single Mn atom on suspended pristine single-layer 1H-WSe2, 6% biaxial tension applied (at the transition state for passing through) was studied in r2SCAN+rVV10, where its deformation energy of the sheet equals 2.64 eV.